Simulation summary

## SrZn13 (Fm-3c, #226), gallium dopant on a zinc site (12-fold site), 1/26 substitution
DFT-PBEsol results
density of states within about 0.4 eV of the Fermi energy: 0.196 states/eV per atom

## Ca3Zr3Sn2C2 (P-4m2), neutral Zr vacancy (site 1 of 2), 30-atom cell
DFT-PBE results
density of states within about 0.4 eV of the Fermi energy: 0.305 states/eV per atom

## Ge3Sn (R3m, #160)
DFT-PBE results
density of states within about 0.4 eV of the Fermi energy: 0.095 states/eV per atom

## rocksalt HfN, tungsten dopant on a hafnium site, dopant: W, 6.25%
PW91 results
density of states within about 0.4 eV of the Fermi energy: 0.292 states/eV per atom

## LaFe4P12 (Im-3), S substituting for P, 1 in 24
DFT-PBE results
remark: doubtful
density of states within about 0.4 eV of the Fermi energy: 0.173 states/eV per atom

## Al4CuRu (R-3m, #166), cadmium dopant on an aluminum site (4-fold site), 1/16 substitution
DFT-PBEsol results
density of states within about 0.4 eV of the Fermi energy: 0.403 states/eV per atom

## MoNiP (P-62m, #189), neutral phosphorus vacancy (3-fold site), 27-atom host supercell
DFT-PBEsol results
density of states within about 0.4 eV of the Fermi energy: 0.643 states/eV per atom

## FeLiP (P4/nmm, #129), molybdenum dopant on an iron site, 1/8 substitution
DFT-PBEsol results
density of states within about 0.4 eV of the Fermi energy: 0.581 states/eV per atom
spin polarization near the Fermi level: -13.03 %
total magnetization of the cell: 1.988 μB
maximum spin magnetic moment on a single atom: 0.436 μB

## Rh3Ru7 (P3m1, #156), iron dopant on a rhodium site (site 2 of 3), dopant: Fe, 11.1%
DFT-PBEsol results
density of states within about 0.4 eV of the Fermi energy: 0.942 states/eV per atom
spin polarization near the Fermi level: 2.36 %
total magnetization of the cell: 1.517 μB
maximum spin magnetic moment on a single atom: 2.271 μB

## Co2Fe5Ni3 (P4/mmm, #123)
DFT-PBEsol results
density of states within about 0.4 eV of the Fermi energy: 1.091 states/eV per atom
spin polarization near the Fermi level: -21.06 %
maximum spin magnetic moment on a single atom: 2.547 μB

## Al7Ni (P-1, #2)
DFT-r2SCAN results
density of states within about 0.4 eV of the Fermi energy: 0.403 states/eV per atom

## CaLi4MgSi2 (R3m, #160)
DFT-PBE results
density of states within about 0.4 eV of the Fermi energy: 0.182 states/eV per atom

## orthorhombic Co2P
PBE+rVV10L results
remark: doubtful
density of states within about 0.4 eV of the Fermi energy: 0.928 states/eV per atom

## cubic perovskite O3SrTa (Pm-3m, #221), neutral strontium antisite on the tantalum site, 40-atom host supercell
rev-vdW-DF2 results
remark: doubtful
density of states within about 0.4 eV of the Fermi energy: 0.216 states/eV per atom

## cubic SiV3, neutral silicon antisite on the vanadium site, 32-atom host supercell
DFT-r2SCAN results
remark: doubtful: the average over energy may be far from the value at the Fermi level itself, and can even change the other way
density of states within about 0.4 eV of the Fermi energy: 0.916 states/eV per atom

## HfPd2Si4Ta (Pm, #6), platinum dopant on a palladium site (site 1 of 2), with 12.5% platinum and -1% equibiaxial strain parallel to (100) in the ordered crystal's frame
DFT-PBE results
density of states within about 0.4 eV of the Fermi energy: 0.378 states/eV per atom

## HfN6Zr5 (P-6m2, #187)
SCAN results
density of states within about 0.4 eV of the Fermi energy: 0.256 states/eV per atom

## Co5Fe (P-6m2, #187), manganese dopant on an iron site, dopant: Mn, 25%
DFT (LDA) results
remark: doubtful
density of states within about 0.4 eV of the Fermi energy: 1.204 states/eV per atom
spin polarization near the Fermi level: -17.87 %
total magnetization of the cell: 32.63 μB
maximum spin magnetic moment on a single atom: 1.922 μB

## Ge4Pb3Pd8Sn (Cm, #8)
DFT-PBE results
density of states within about 0.4 eV of the Fermi energy: 0.357 states/eV per atom
ΔE_mix vs. Pmn21 Pd2SnGe and Pmn21 Pd2PbGe: 3.097 meV atom⁻¹

## MoNb2Si8Ti (C222, #21), indium dopant on a silicon site (next to 1 Mo, 3 Nb, 9 Si and 1 Ti), 1/16 substitution
r²SCAN+D3(BJ) results
density of states within about 0.4 eV of the Fermi energy: 0.354 states/eV per atom

## Al8CoCuPtRh (Cmmm, #65)
DFT-PBEsol results
density of states within about 0.4 eV of the Fermi energy: 0.413 states/eV per atom

## Ge3Si3Sn2 (R3m, #160)
DFT (LDA) results
density of states within about 0.4 eV of the Fermi energy: 0.062 states/eV per atom

## GePt2Si (Pmc2_1, #26)
DFT-r2SCAN results
density of states within about 0.4 eV of the Fermi energy: 0.245 states/eV per atom

## CGe5 (I-4m2, #119)
DFT-PBEsol results
density of states within about 0.4 eV of the Fermi energy: 0.141 states/eV per atom

## MoSi8VW2 (P-1, #2)
DFT-PBE results
density of states within about 0.4 eV of the Fermi energy: 0.249 states/eV per atom

## C3N4Ti7 (R3m, #160), zirconium dopant on a titanium site (site 6 of 7), dopant: Zr, 4.76%
DFT-r2SCAN results
density of states within about 0.4 eV of the Fermi energy: 0.299 states/eV per atom

## W2MoReSe8 (Pmm2)
vdW-DF results
density of states within about 0.4 eV of the Fermi energy: 0.233 states/eV per atom

## Cl3Zr (P6_3/mcm, #193), hafnium dopant on a zirconium site, dopant: Hf, 25%
revPBE results
density of states within about 0.4 eV of the Fermi energy: 0.298 states/eV per atom

## Mo3ReTe8 (Pmm2, #25)
rVV10 results
density of states within about 0.4 eV of the Fermi energy: 0.256 states/eV per atom

## CHf2N (C2/m, #12)
DFT-r2SCAN results
density of states within about 0.4 eV of the Fermi energy: 0.211 states/eV per atom

## C2Hf2NNb2P (I4/mmm, #139), oxygen dopant on a nitrogen site, 1/4 substitution
DFT-PBEsol results
density of states within about 0.4 eV of the Fermi energy: 0.400 states/eV per atom

## Sn5Si9 (Cm), In substituting for Sn (site 3 of 5), 1 in 15
DFT-r2SCAN results
density of states within about 0.4 eV of the Fermi energy: 0.085 states/eV per atom